{"compound": "zinc-blende ZnS", "space_group": "F4̄3m", "system": "neutral v(Zn) defect, 32-atom cell, Zn-rich", "method": "MACE-MPA-0 (machine-learned potential)", "energy of formation [eV]": 3.60}